[PBE0] HfSiC₂ (space group P3m1, no. 156), P incorporated on the C sublattice (next to 1 Si), 1 out of 16: calculated energy separation between the highest filled and lowest empty states = 1.034 eV, total magnetization of the cell = 1 μB, maximum local spin moment = 0.135 μB
[GGA-PBEsol] InGa4As5 (space group R3m): formation energy per atom = -0.27 eV atom⁻¹
[GGA-PBE] CdZnTe2 (space group P3m1), (11-20) surface, 6.7 Å film: surface energy γ = 0.18 J/m2
[GGA-PBE] strontium calcium tungsten oxide SrCaW₂O₈ (space group I-4, no. 82), Ta incorporated on the W sublattice (site 1 of 2), 1 out of 4: total magnetization of the cell = 1 μB, maximum local spin moment = 0.155 μB